compound & symmetry & system & method & vacuum work function [eV] \\
\hline
(10-10) ordered PbSnS1.5Se0.5 surface & R-3m & film 6.0 angstroms in thickness & GGA-PBEsol & 4.32 \\
(10-10) AgCa2 surface & P-62m & film 21.2 angstroms in thickness & r2SCAN meta-GGA & 2.70 \\